Simulation summary

| formula | case | functional | remark | result |
|---|---|---|---|---|
| diffusion of the pair of substitutional Cl and a vacancy on Cu sites along the (101)[010] symmetric tilt grain boundary in θ-CuAl2 | - | PBEsol | not checked against measurements; the defect's lowest form includes an antisite, and might come apart; a path might leave an antisite behind; a lower structure of the clean boundary exists; a lower path may exist | migration barrier Em, [010] direction 2.43 eV; migration barrier Em, [-101] direction 2.43 eV; lowest-direction migration energy relative to bulk 1.10 eV; migration barrier in the easiest direction minus the bulk's, plus the segregation energy -0.06 eV |
| the reaction SiH3CH3* → CH3* + SiH3* on Si-terminated CoSi2(111) precovered with 5.4 Co per nm² | 1.12 nm² cell | RPBE//rev-vdW-DF2 | only an estimate, as no saddle converged; it binds differently on the clean surface | ΔΔE_TS (covered − clean, each vs. gas phase) -2.30 eV |
| hydroxyl-covered α-Al2O3(0001) surface bearing 15.3 bridging OH groups nm⁻² | reaction O-AlMe(OiPr)* + H2O → O-Al(OH)(OiPr)* + CH4 (co-reactant's ligand exchange; following O-H* + AlMe2(OiPr) → O-AlMe(OiPr)* + CH4; the grafted Al is bonded to one O and one OH of the surface), 1.37 nm² cell | r2SCAN+rVV10 | not checked against measurements | overall reaction energy at the best site found, separated reactants to separated products -1.80 eV |
| hexagonal La2O3 | Hf on the La site (Hf_{La}), charge +1, on the O site with 4 La at 2.37 to 2.45 Å | r2SCAN | such values missed their lab check, which had only other elements | La 3d core-electron binding energy shift ΔCEBE referenced to defect-free bulk (initial-state model, mean of 3 atoms at a distance of 2.6 Å from the defect centre) 0.08 eV; initial-state La 3d core-level binding-energy shift relative to the perfect crystal (single atom 4.2 Å from the defect center, lower value of the 2 inequivalent sites at that distance) 0.04 eV; La 3d BE shift vs. defect-free bulk in the initial-state approximation (single atom 4.2 Å from the defect centre, higher-valued of 2 environments at this distance) 0.29 eV; La 3d core-electron binding energy shift ΔCEBE referenced to defect-free bulk (initial-state model, mean of 4 atoms at a distance of 4.3 Å from the defect centre) 0.29 eV; La 3d binding energy shift relative to defect-free bulk in the initial-state approximation (single atom 5.4 Å from the defect centre) -0.13 eV |
| Al-terminated RuAl(100) surface with one Al atom at 5.8 Å depth replaced by H | H sits at the side of the vacancy, whose formation is included | RPBE on rescaled rev-vdW-DF2 geometries | the same calculation in rev-vdW-DF2 missed its lab check on pure metals | substitution energy E_sub, H on Al site, μ_H = ½ μ(H2, gas), μ_Al = μ(bulk Al) 3.94 eV |
| the aqueous conversion of [Ba(C6H5O7)(H2O)5]⁻ (distorted dodecahedral, singlet, ligand bound by 1 alcohol OH and 2 carboxyl O, protonated at coordinated alcohol O) to [Ba(C6H5O7)(H2O)6]⁻ (capped square antiprismatic, singlet, ligand bound by 3 carboxyl O, protonated at alcohol O) | balanced by liquid water; ligand, in any protonation state: citrate | ωB97M-V/SMD//B3LYP-D4 with no outer waters | not checked against measurements | standard ΔG at 25 °C 32.2 kJ mol⁻¹ |
| clean rutile TiO2(110) surface | F atom (in F4Mo; bonded to Mo; F-Mo 1.91 Å) of reacted MoF6 (split into F4MoO (with O from the slab, on O and Ti) and 2 × F (on Ti)), coverage 0.87 per nm² | r2SCAN ΔSCF on r2SCAN+rVV10 geometries | its lab check passed, but had no case like this; other products may be lower | F 1s binding energy (referenced to the vacuum level of the adsorbate-free surface, calibrated to one measured line) 688.96 eV |
| amorphous In-Ga-Zn oxide (In:Ga:Zn = 3:2:1) | O atom (bonded to 3 In and 1 Zn; 2.66 Å from the defect) at an O vacancy holding one H (charge +1; as H on metal; the missing O was bonded to 1 Ga and 3 Zn; nearest metals Ga at 1.8 Å, Zn at 2.1 Å, Zn at 2.4 Å, Zn at 2.5 Å and In at 3.2 Å) | LAK on r2SCAN geometries | such values missed their lab check; a learned potential made the glass | ¹⁷O quadrupolar coupling constant C_Q -2.82 MHz |